Calculated properties

formula	case	theory	remark	result
OH-terminated m-HfO₂(001) (7.6 bridging OH nm⁻²)	O atom (in C9H21O3Ti; bonded to C and Ti; one of 2 alike) of the adsorbed product of the step O-H* + Ti(OiPr)4 → O-Ti(OiPr)3* + iPrOH, surface concentration Γ = 0.95 nm⁻²	r²SCAN+rVV10	the product may have lower forms	bond distance R(O–C) 1.41 Å; bond distance R(O–Ti) 1.82 Å; z − z(top heavy atom of the adsorbate-free surface) 1.7 Å
pristine β-Si₃N₄(101̄0)	O atom (bonded to C) of intact adsorbed CO, surface concentration Γ = 0.76 nm⁻²	r²SCAN+rVV10	a bond of the surface opens	bond distance R(O–C) 1.19 Å; z − z(top heavy atom of the adsorbate-free surface) 1.9 Å
clean Ge(100)-p(2×2) surface with asymmetric dimers	O atom (in CH3O; bonded to C, and to Ge of the surface) of the adsorbed product of the step MeOH → OMe* + H* (MeOH dissociates at a bond to H), surface concentration Γ = 0.78 nm⁻²	r²SCAN+rVV10	the product may have lower forms	bond distance R(O–C) 1.42 Å; O(adsorbate)-Ge(surface) bond distance 1.79 Å; z − z(top heavy atom of the adsorbate-free surface) 1.2 Å
chlorinated α-Al2O3(0001), with 5.1 terminal Cl and 5.1 bridging OH per nm²	O atom (in C4H10AlO; bonded to C and Al, and to Al of the surface) of the adsorbed product of the step O-H* + AlMe2(OiPr) → O-AlMe(OiPr)* + CH4, coverage 0.73 per nm²	r²SCAN+rVV10	the product may have lower forms	bond distance R(O–C) 1.47 Å; bond distance R(O–Al) 1.85 Å; O(adsorbate)-Al(surface) bond distance 1.85 Å; z − z(top heavy atom of the adsorbate-free surface) -0.6 Å
4H-silicon carbide	substitutional Mg on the Si site paired with an O interstitial defect, 4H host, defect with charge -1 and Cs point-group symmetry	HSE06 at r²SCAN's lattice	-	oxygen–carbon bond distance in the defect center 1.349 Å
amorphous SiO2 with 2.1 OSiMe3 and 2.1 OH per nm²	O atom (in C2HF3O2; bonded to C, and to Si of the surface) of reacted CF3COOH (turned into C3H4F3O2 (with CH3 from the slab, on Si)), coverage 0.69 per nm²	r²SCAN+rVV10	one small patch, and a learned potential made the glass; the surface is metastable, as it has a lower form; other products may be lower	bond distance R(O–C) 1.40 Å; O(adsorbate)-Si(surface) bond distance 1.66 Å; z − z(top heavy atom of the adsorbate-free surface) -0.2 Å
bare MgO(100)	O atom (bonded to C and Ti, and to Mg of the surface; one of 4 alike) of intact adsorbed Ti(OiPr)4, coverage 0.57 per nm²	r²SCAN+rVV10	-	bond distance R(O–C) 1.42 Å; bond distance R(O–Ti) 1.92 Å; O(adsorbate)-Mg(surface) bond distance 2.25 Å; z − z(top heavy atom of the adsorbate-free surface) 2.3 Å
clean h-La₂O₃(0001) surface	O atom (in CHO2; bonded to C, and to La of the surface; accepting an H bond from O) of reacted HCOOH (split into CHO2 (on La) and H (on O)), surface concentration Γ = 0.83 nm⁻²	r²SCAN+rVV10	other products may be lower	bond distance R(O–C) 1.25 Å; O(adsorbate)-La(surface) bond distance 2.54 Å; H-to-acceptor distance in the hydrogen bond received from oxygen 2.23 Å; z − z(top heavy atom of the adsorbate-free surface) 1.9 Å
pristine Al(111)	O atom (in CO; bonded to C; one of 2 alike) of the adsorbed product of the step W(CO)5* → W(CO)4* + CO* (earlier: W(CO)6 dissociates at its bond to CO), surface concentration Γ = 0.91 nm⁻²	r²SCAN+rVV10	the product may have lower forms	bond distance R(O–C) 1.14 Å; z − z(top heavy atom of the adsorbate-free surface) 3.2 Å